When cadmium(II) telluride (P4_2/mnm) is calculated with DFT-HSE06, the calculated band-gap energy is 1.73 eV. As measured, CdTe (F-43m) has a band gap of 1.44 eV (298 K).
We ran r2SCAN+SOC on NaLaNiCuAs2 (P-6m2) (+1.6% biaxial strain in the (0001) plane, other dimensions held) and found that its calculated band-gap energy is 0.00 eV.
When Y5SiS4 (I4/m) is calculated with DFT-HSE06, the calculated band-gap energy is 0.00 eV.
When ReAu3Cu (C2/c) (-3% biaxial strain in the (100) plane, other dimensions held) is calculated with DFT-HSE06, the calculated band-gap energy is 0.00 eV.
We ran DFT-HSE06 on MgZn2HgS4 (I-4) and found that its calculated band-gap energy is 2.61 eV.
When Mn4GaPb3 (R3) is calculated with DFT-PBEsol, the calculated band-gap energy is 0.00 eV.
We ran DFT-HSE06 on Cd2SSe (R3m) and found that its calculated band-gap energy is 0.63 eV.
When Fe7Ga (I4/mmm) is calculated with PBEsol+DMFT, the calculated band-gap energy is 0.00 eV.
We ran BEEF-vdW on Nb8Cr (I4/mmm) and found that its calculated band-gap energy is 0.00 eV.
We ran DFT-HSE06 on Rb3TcO4 (I-42m) and found that its calculated band-gap energy is 2.26 eV.
We ran DFT-r2SCAN on Bi3RuMn2O9 (C2/m) and found that its calculated band-gap energy is 0.00 eV.
We ran DFT (LDA) on SrPd2AsP3 (Imm2) (under biaxial strain of +1.6% in the (010) plane, other dimensions fixed) and found that its calculated band-gap energy is 0.00 eV.
We ran DFT-r2SCAN on Sc5AsO4 (Immm) and found that its calculated band-gap energy is 0.00 eV.
When InGaS2Se (Cm) is calculated with DFT-HSE06, the calculated band-gap energy is 1.38 eV.
We ran r2SCAN0 on Ga7AlS8 (P3m1) (+2% equibiaxial strain in (0001)) and found that its calculated band-gap energy is 2.99 eV.
We ran DFT-PBEsol on WRh2Al (P4/mmm) (+2% equibiaxial strain in (100)) and found that its calculated band-gap energy is 0.00 eV.